{"compound": "Co1 Ti2", "space_group": "I4/mmm, no. 139", "method": "r²SCAN-L", "electronic DOS in a window of about ±0.2 eV centered on the Fermi energy [states/eV per atom]": 0.791, "average Fermi velocity [10⁵ m/s]": 3.296, "spin polarisation of the electronic states near the Fermi level [%]": -2.83, "largest atomic spin magnetic moment [Bohr magnetons]": 0.793}
{"compound": "YNi2B2", "space_group": "Fddd", "method": "r²SCAN", "electronic DOS in a window of about ±0.2 eV centered on the Fermi energy [states/eV per atom]": 0.504}